DFT results

crystal, system, theory, remark, mean energy of reaction for building up this coverage from zero [eV], average reaction energy from 2.8 per nm² to this coverage [eV]
"Cl-substituted, OH-terminated amorphous SiO2 (rearranged, 4.1 OH nm⁻² replaced)", "reaction OH(surface) + HCl(g) → Cl(surface) + H2O(g), 1.45 nm² cell", RPBE//r2SCAN+rVV10, "not checked against measurements; a rebuilt layer, which a real surface needn't reach; one patch of a glass that a learned potential made", 0.21, 0.32